Relaxed structures from a DFT study of Ni at the coincidence interface of Ir(111) with Si-terminated 3C-SiC(111)

They can include metastable forms and reference structures, such as a clean host or a free molecule. Learned potentials proposed many of the starting structures, and made any amorphous part.

A slab (C36Ir71NiSi36, net moment 10.6 μB), relaxed in r2SCAN with the first 30 atoms held:
144
Lattice="8.1561 4.7089 0 -8.1561 4.7089 0 0 0 34.1" pbc="T T F"
Si -2.704 1.57 14.015
Si -0.006 3.127 14.015
Si -2.704 4.686 14.015
Si 2.734 4.686 14.015
Si -5.423 6.279 14.015
Si 0.014 6.279 14.015
Si -2.725 7.836 14.015
Si 2.713 7.836 14.015
Si 0.015 9.395 14.015
C -1.805 3.128 14.529
C 3.633 3.128 14.529
C 0.914 7.837 14.529
C 0.914 1.558 14.646
C -4.523 4.697 14.616
C 0.914 4.697 14.616
C 6.351 4.697 14.616
C -1.805 6.267 14.646
C 3.633 6.267 14.646
Ir -0.451 0.755 16.574
Ir -4.536 3.142 16.574
Ir -1.805 3.128 16.617
Ir 0.901 3.142 16.574
Ir 3.633 3.128 16.617
Ir -5.864 5.487 16.574
Ir -3.17 5.464 16.574
Ir -0.426 5.486 16.574
Ir 2.267 5.464 16.574
Ir 5.011 5.486 16.574
Ir 0.914 7.837 16.617
Ir -1.818 7.851 16.574
Si 0.008 3.128 6.496
Si -2.711 4.698 6.496
Si 2.726 4.698 6.496
Si -5.43 6.267 6.496
Si 0.007 6.267 6.496
Si 5.444 6.267 6.496
Si -2.71 7.837 6.496
Si 2.727 7.837 6.496
Si 0.007 9.407 6.496
C 0.914 1.558 7.087
C -1.805 3.128 7.083
C 3.632 3.128 7.083
C -4.524 4.697 7.087
C 0.914 4.697 7.087
C 6.351 4.697 7.087
C -1.805 6.267 7.087
C 3.633 6.267 7.087
C 0.914 7.837 7.083
Si 0.914 1.558 8.994
Si -1.805 3.128 8.99
Si 3.632 3.128 8.99
Si -4.524 4.697 8.994
Si 0.914 4.697 8.994
Si 6.351 4.697 8.994
Si -1.805 6.267 8.994
Si 3.632 6.267 8.994
Si 0.914 7.837 8.99
C -0.9 1.56 9.598
C -3.615 3.128 9.598
C 1.823 3.128 9.598
C -6.337 4.695 9.598
C -0.9 4.695 9.598
C 4.538 4.695 9.598
C -3.619 6.269 9.598
C 1.818 6.269 9.598
C -0.896 7.837 9.598
Si -0.9 1.56 11.5
Si -3.615 3.128 11.5
Si 1.822 3.128 11.5
Si -6.337 4.696 11.5
Si -0.9 4.696 11.5
Si 4.538 4.696 11.5
Si -3.619 6.269 11.5
Si 1.819 6.269 11.5
Si -0.897 7.837 11.5
C 0.018 3.127 12.104
C -8.152 4.707 12.104
C -2.716 4.707 12.104
C 2.722 4.707 12.104
C -5.436 6.259 12.104
C 0.001 6.259 12.104
C 5.439 6.259 12.104
C -2.701 7.836 12.104
C 2.736 7.835 12.104
Ir -4.528 4.695 18.724
Ir 0.912 4.695 18.724
Ir 6.348 4.7 18.731
Ir -3.176 2.333 18.788
Ir -0.433 2.338 18.789
Ir 2.268 2.331 18.797
Ir -7.248 4.709 18.791
Ir -1.811 4.711 18.791
Ir 3.626 4.71 18.791
Ir -3.153 7.047 18.789
Ir -0.455 7.043 18.789
Ir 2.279 7.045 18.798
Ir -1.805 1.56 20.986
Ir 0.91 1.559 21.017
Ir -5.879 3.915 20.982
Ir -3.163 3.914 20.983
Ir -0.445 3.915 20.981
Ir 2.271 3.915 20.983
Ir 4.994 3.911 20.982
Ir -4.521 6.264 20.988
Ir -1.805 6.264 21.017
Ir 0.91 6.264 20.988
Ir 3.635 6.268 21.017
Ir -0.446 8.62 20.983
Ir -0.449 0.773 23.221
Ir -4.512 3.133 23.224
Ir -1.805 3.132 23.227
Ir 0.907 3.134 23.224
Ir 3.631 3.128 23.225
Ir -5.884 5.483 23.221
Ir -3.163 5.482 23.226
Ir -0.45 5.479 23.226
Ir 2.272 5.485 23.222
Ir 4.993 5.479 23.221
Ir -1.803 7.826 23.224
Ir 0.916 7.837 23.225
Ir 2.271 2.346 25.423
Ir -3.153 2.359 25.425
Ir -0.457 2.361 25.426
Ir -7.243 4.699 25.426
Ir -4.505 4.7 25.421
Ni -1.805 4.698 25.402
Ir 0.896 4.699 25.422
Ir 3.633 4.697 25.426
Ir 6.352 4.694 25.419
Ir -3.156 7.035 25.427
Ir -0.452 7.035 25.425
Ir 2.277 7.055 25.425
Ir -1.806 1.566 27.581
Ir 0.912 1.561 27.589
Ir -5.878 3.916 27.588
Ir -3.14 3.927 27.56
Ir -0.467 3.926 27.56
Ir 2.27 3.917 27.59
Ir 4.994 3.909 27.588
Ir -1.804 6.242 27.561
Ir -4.518 6.263 27.581
Ir 0.908 6.264 27.582
Ir 3.637 6.27 27.589
Ir -0.444 8.618 27.589

A slab (C36Ir71NiSi36, net moment 10 μB), relaxed in r2SCAN with the first 30 atoms held:
144
Lattice="8.1561 4.7089 0 -8.1561 4.7089 0 0 0 34.1" pbc="T T F"
Si -2.704 1.57 14.015
Si -0.006 3.127 14.015
Si -2.704 4.686 14.015
Si 2.734 4.686 14.015
Si -5.423 6.279 14.015
Si 0.014 6.279 14.015
Si -2.725 7.836 14.015
Si 2.713 7.836 14.015
Si 0.015 9.395 14.015
C -1.805 3.128 14.529
C 3.633 3.128 14.529
C 0.914 7.837 14.529
C 0.914 1.558 14.646
C -4.523 4.697 14.616
C 0.914 4.697 14.616
C 6.351 4.697 14.616
C -1.805 6.267 14.646
C 3.633 6.267 14.646
Ir -0.451 0.755 16.574
Ir -4.536 3.142 16.574
Ir -1.805 3.128 16.617
Ir 0.901 3.142 16.574
Ir 3.633 3.128 16.617
Ir -5.864 5.487 16.574
Ir -3.17 5.464 16.574
Ir -0.426 5.486 16.574
Ir 2.267 5.464 16.574
Ir 5.011 5.486 16.574
Ir 0.914 7.837 16.617
Ir -1.818 7.851 16.574
Si 0.008 3.128 6.496
Si -2.711 4.698 6.496
Si 2.726 4.698 6.496
Si -5.43 6.267 6.496
Si 0.007 6.267 6.496
Si 5.445 6.267 6.496
Si -2.71 7.837 6.496
Si 2.727 7.837 6.496
Si 0.007 9.407 6.496
C 0.914 1.558 7.087
C -1.805 3.128 7.083
C 3.633 3.128 7.083
C -4.524 4.698 7.087
C 0.914 4.698 7.087
C 6.351 4.698 7.087
C -1.805 6.267 7.087
C 3.633 6.267 7.087
C 0.914 7.837 7.083
Si 0.914 1.558 8.994
Si -1.805 3.128 8.99
Si 3.632 3.128 8.99
Si -4.523 4.698 8.994
Si 0.914 4.698 8.994
Si 6.351 4.698 8.994
Si -1.805 6.267 8.994
Si 3.632 6.267 8.994
Si 0.914 7.837 8.99
C -0.9 1.561 9.598
C -3.615 3.128 9.598
C 1.823 3.128 9.598
C -6.337 4.695 9.598
C -0.9 4.695 9.598
C 4.538 4.695 9.598
C -3.619 6.27 9.598
C 1.819 6.269 9.598
C -0.896 7.837 9.598
Si -0.9 1.56 11.5
Si -3.615 3.128 11.5
Si 1.822 3.128 11.5
Si -6.337 4.696 11.5
Si -0.899 4.696 11.5
Si 4.538 4.696 11.5
Si -3.619 6.269 11.5
Si 1.819 6.269 11.5
Si -0.897 7.837 11.5
C 0.018 3.127 12.104
C -8.152 4.707 12.104
C -2.715 4.707 12.104
C 2.722 4.707 12.104
C -5.436 6.259 12.104
C 0.001 6.259 12.104
C 5.439 6.259 12.104
C -2.701 7.836 12.104
C 2.736 7.836 12.104
Ir -4.526 4.695 18.727
Ir 0.911 4.697 18.727
Ir 6.347 4.695 18.727
Ir -3.175 2.333 18.791
Ir -0.434 2.337 18.791
Ir 2.262 2.333 18.79
Ir -7.249 4.711 18.79
Ir -1.811 4.71 18.791
Ir 3.627 4.71 18.791
Ir -3.153 7.047 18.792
Ir -0.455 7.041 18.791
Ir 2.284 7.047 18.791
Ir -1.805 1.556 20.982
Ir 0.914 1.558 21.021
Ir -5.88 3.914 20.981
Ir -3.162 3.911 20.99
Ir -0.442 3.914 20.981
Ir 2.271 3.914 20.982
Ir 4.99 3.911 20.989
Ir -4.524 6.265 20.982
Ir -1.805 6.266 21.016
Ir 0.913 6.27 20.99
Ir 3.632 6.266 21.016
Ir -0.447 8.623 20.982
Ir -0.447 0.774 23.223
Ir -4.524 3.127 23.224
Ir -1.806 3.128 23.222
Ir 0.916 3.128 23.223
Ir 3.634 3.128 23.222
Ir -5.883 5.481 23.223
Ir -3.166 5.486 23.224
Ir -0.448 5.479 23.224
Ir 2.274 5.481 23.224
Ir 4.992 5.484 23.224
Ir -1.799 7.835 23.225
Ir 0.914 7.836 23.222
Ir -3.162 2.349 25.429
Ir -0.433 2.336 25.434
Ir 2.262 2.336 25.433
Ir -7.242 4.711 25.434
Ir -4.53 4.701 25.43
Ir -1.81 4.693 25.429
Ir 0.914 4.689 25.43
Ir 3.636 4.693 25.429
Ir 6.359 4.702 25.43
Ir -0.439 7.05 25.429
Ir 2.268 7.049 25.429
Ir -3.166 7.057 25.429
Ir -1.795 1.556 27.591
Ni 0.915 1.559 27.599
Ir -5.884 3.92 27.59
Ir -3.163 3.913 27.602
Ir -0.438 3.906 27.59
Ir 2.268 3.905 27.59
Ir 4.993 3.912 27.601
Ir -4.535 6.266 27.591
Ir -1.804 6.268 27.6
Ir 0.913 6.267 27.602
Ir 3.634 6.267 27.601
Ir -0.442 8.632 27.59
